With r2SCAN, we obtain for La₄S₂TeSeH₄ (C2/m) an electron effective mass of 0.42 electron masses.
With r2SCAN, we obtain for Cs₃At₂IBr₃Cl₃ (Cm) (in the Fr₃At₂IBr₃Cl₃ lattice) a calculated smallest direct gap of 2.250 eV.
Calculations on Pt₈Ni₂ZnHg (I4/mmm) with MACE-MPA-0 (machine-learned potential) yield a lowest optical phonon at the zone centre (negative if imaginary) of 48.07 cm⁻¹.
With PBEsol, we obtain for Fr₂WOCl₅ (I4mm) (P = 4 GPa) a density of states within about 0.2 eV of the Fermi level of 0.365 states/eV per atom.